DFT results

Within PBEsol on HSE06 geometries, a substitutional arsenic impurity adjacent to a substitutional magnesium impurity (As_C–Mg_C) in diamond (C) (charge 0, spin 1/2, about C3v symmetry, nucleus: As with 3 C at 1.83 to 1.84 Å and 1 Mg at 2.19 Å, part of the defect and with the most spin) is found to have a quadrupole coupling eQVzz/h of ⁷⁵As of -85.7 MHz and a net spin on the atom (in its Voronoi cell) of 0.227 electrons.